crystal	space group	case	theory	remark	result
lead metasilicate	Pm$\bar{3}$m, no. 221	-3% biaxial strain parallel to (001)	LC-ωPBE	-	calculated minimum vertical band gap 8.353 eV
lead scandium hafnium oxide (PbSc$_{2}$HfO$_{6}$)	R3, no. 146	-	MACE-MPA-0 (machine-learned potential)	-	formation energy per atom -3.14 eV per atom
MgLaSn	I4/mmm	-	GGA-PBEsol	-	lowest optical-branch frequency at the BZ center (negative for an imaginary mode) 62.16 cm^-1; phonon-limited in-plane resistivity ρ$_{ab}$ at 300 K 55.01 μΩ cm; phonon-limited electrical resistivity ρ$_{c}$ at 300 K 89.03 μΩ cm; e-ph coupling constant 0.319; electronic MFP λ$_{e}$ (T = 300 K) 5.089 nm
Ba2SrLa3Ca6	I4mm	-	optB88-vdW	doubtful: it relaxed to a cell whose proportions differ from the given one's by over 8%	density of states within about 0.4 eV of the Fermi energy 1.417 states/eV per atom
zirconium titanium nitride (ZrTi$_{2}$N$_{3}$)	P$\bar{6}$m2, no. 187	-	GGA-PBEsol	-	B$_{0}$ 278 GPa
cesium gold copper arsenide (Cs$_{4}$AuCuAs$_{2}$)	C2/m, no. 12	under 4 GPa pressure	r²SCAN	-	volume per atom 30.8 Å^3/atom
CdSc2O4	P-42m	on the lattice of CdGa2O4	GGA-PBEsol	doubtful: two programs disagree under PBEsol	lowest optical-branch frequency at the BZ center (negative for an imaginary mode) 17.23 cm^-1
Pb3Zn2Se5	R3m	-	r2SCAN+rVV10	without LO-TO splitting	highest-frequency Γ mode without LO–TO splitting 241 cm^-1
Cs$_{2}$H$_{2}$STe	Pm, no. 6	-	r²SCAN	-	highest Gamma-point phonon wavenumber of the calculated cell 2655 cm^-1
TaVMn2	Cmmm	-	PBEsol+DMFT	-	calculated energy gap 0.00 eV
Ge$_{2}$Si$_{3}$C$_{2}$	R3m, no. 160	-	HSE	-	formation energy per atom 0.43 eV per atom
sodium aluminum sulfide (NaAlS$_{2}$)	I$\bar{4}$2d, no. 122	-	GGA-PBEsol	-	calculated energy gap 3.51 eV
Sn$_{2}$Si$_{2}$CGe$_{3}$	Amm2, no. 38	[001] axis strained uniaxially by -1.5%	SCAN	doubtful: the k-mesh, or the interpolation on it, may be too coarse	density of states within about 0.2 eV of the Fermi energy 0.118 states/eV per atom
TaNbV$_{4}$ intermetallic	F$\bar{4}$3m, no. 216	-	r²SCAN	-	volume per atom 15.0 Å^3/atom
CdHg$_{4}$SSe$_{4}$	I$\bar{4}$m2, no. 119	-	HISS	-	calculated energy gap 0.58 eV
CaYAgTe3	Cmcm	-	r2SCAN+SOC	-	harmonic average of the effective mass of holes over crystal directions 0.337 m_0